HSE06 run on rutile TiO2 (P42/mnm), Y on Ti's site, charge 0, spin 1/2, about C1 symmetry, nucleus: Y with 6 O at 2.15 to 2.20 Å, part of the defect, 3.52 Å from the atom with the most spin finished: net spin on the atom (in its Voronoi cell) = 0.000 electrons
RPBE at r²SCAN's lattice run on bixbyite indium sesquioxide, F_O–C_O, charge +1, C1 symmetry finished: bond length C-O (at the defect) = 1.558 Å, mean distance from F to 2 In neighbours (for the defect's F) = 2.212 Å